Calculated properties

Crystal, Symmetry, experimental value, Functional, Remark, Result
lithium manganese iron carbide LiMn2FeC, "P4/mmm, tetragonal", -, DFT-r2SCAN, -, calculated energy band gap 0.00 eV
manganese fluoride MnF3, "Immm, orthorhombic", "MnF3 (monoclinic, C2/c): ordered moment = 4 μB (for Mn, 4.2 K)", r²SCAN+U, the magnetic order is undecided, maximum local moment m_max 3.46 μ_B; magnetisation μ0M 0.94 T; magnitude of the spin polarisation of the Fermi-level density of states 100 %; energetic preference for ferromagnetism over the lowest-lying alternative ordering 0.0 meV per magnetic atom
Li3AlP2, P-4m2, -, LAK, -, total magnetic moment per atom 0.00 μB per atom
manganese aluminum hydride Mn3AlH, "P4mm, tetragonal", -, DFT-r2SCAN, -, formation energy from the elements -0.20 eV atom⁻¹
Cl1 Cr1 S1, "F-43m, cubic", -, r²SCAN+rVV10, -, maximum local moment m_max 2.79 μ_B; magnetisation μ0M 0.00 T; energetic preference for ferromagnetism over the lowest-lying alternative ordering -3 meV per magnetic atom
NiCu6Sn2, P3m1, -, DFT-r2SCAN, -, shear modulus μ 34 GPa; Young's modulus 96 GPa
Ca-Ag-Zn compound Ca9Ag2Zn7, "P2/m, monoclinic", -, DFT-r2SCAN, -, total magnetic moment per atom 0.00 μB per atom
yttrium molybdenum oxide Y5Mo2O12, "C2/m, monoclinic", -, DFT-PBE, -, volumetric mass density 5.41 g/cm³; decomposition energy (negative if stable) -21 meV per atom; cohesive energy per atom 6.82 eV atom⁻¹
ordered Cs0.5Na0.5H, "P4/nmm, tetragonal", -, DFT-HSE06, -, calculated direct band gap 4.06 eV
erbium chromium boride ErCrB4, "Cmmm, orthorhombic", -, DFT-PBE, -, shear modulus μ 208.1 GPa; Young's modulus 472 GPa
Cl3 I1 Mg1 V1, "C2/m, monoclinic", -, r²SCAN+U, -, maximum local moment m_max 2.50 μ_B; magnetisation μ0M 0.00 T; energetic preference for ferromagnetism over the lowest-lying alternative ordering -18 meV per magnetic atom
Mn-Ru-Pd compound Mn4RuPd3, "I4/mmm, tetragonal", -, DFT-r2SCAN, -, maximum local moment m_max 3.99 μ_B; magnetisation μ0M 0.00 T; magnitude of the spin polarisation of the Fermi-level density of states 0.0 %; energetic preference for ferromagnetism over the lowest-lying alternative ordering -48 meV per magnetic atom
Rb2PaF7, C2/c, -, DFT-r2SCAN, -, formation energy from the elements -3.77 eV atom⁻¹
NaBa2IO6, Fm-3m, -, an optimally tuned hybrid (PBE-based), -, tuned fraction of short-range exact exchange 26.4 %; spatial spread of the Wannier orbital on which the hybrid functional is tuned 1.58 Å²
Br1 H1 O3 Si2, "P1, triclinic", -, rev-vdW-DF2, -, volumetric mass density 2.38 g/cm³; decomposition energy (negative if stable) 37 meV per atom
ThCu2Ge2, I4/mmm, -, DFT-r2SCAN, -, formation energy from the elements -0.52 eV atom⁻¹